Cd4SeS3 (#115) was studied in r²SCAN with spin-orbit coupling, where its r2SCAN valence-band split-off energy equals 0.147 eV, its valence-band-edge spin splitting calculated with r²SCAN equals 0.000 meV, its r2SCAN k-linear spin-splitting coefficient at the VBM equals 0.04 eV Å, its Rashba character of the spin texture around the valence band maximum in r²SCAN equals 0.00 % and its r2SCAN spin splitting at the conduction band minimum equals 0.000 meV.